RbFeSe2 (space group C2/c, No. 15)
functional: r2SCANh
band gap by r2SCANh: 1.97 eV
excess of the least direct gap over the band gap by r2SCANh: 0.19 eV